Simulation summary

clean Pd(111), surface Pd atom (bonded to 9 Pd, and to C and Ru of the adsorbate; 0.1 Å above the adsorbate-free surface's top heavy atom) beside intact adsorbed Ru(EtCp)2, coverage 0.95 per nm² / RPBE ΔSCF on r2SCAN+rVV10 geometries (remark: its lab check passed, but had no case like this; partly dissociated, with a bond stretched by over 18%) / binding energy of the Pd 3d5/2 photoemission line (zero at the Fermi level, calibrated using one measured line) 335.18 eV / Pd 3d5/2 relative binding energy (substrate line set to zero) 0.09 eV